Calculated properties

According to rev-vdW-DF2, the elementary step IrF6* → IrF5* + F* on Si-covered Ir(111) with 7.8 preadsorbed Si atoms per nm² (1.03 nm² cell) (remark: the surface itself rearranges; further bonds break past the saddle) has a transition-state Ir–F bond length for the bond being broken of 2.41 Å, a magnitude of the imaginary frequency at the transition state in the rigid-slab approximation of 61 cm-1, a Q_ads^TS (Bader, net) of -2.50 e and a zero-point energy correction to the forward activation energy of -0.01 eV.
According to rev-vdW-DF2, the loss of one F atom from adsorbed IrF2 to the Al/Ir-terminated IrAl(110) surface, leaving IrF* and F* (remark: the surface itself rearranges) has a transition-state Ir–F bond length for the bond being broken of 2.31 Å, a magnitude of the imaginary frequency at the transition state in the rigid-slab approximation of 156 cm-1, a Q_ads^TS (Bader, net) of -1.57 e and a zero-point energy correction to the forward activation energy of -0.03 eV.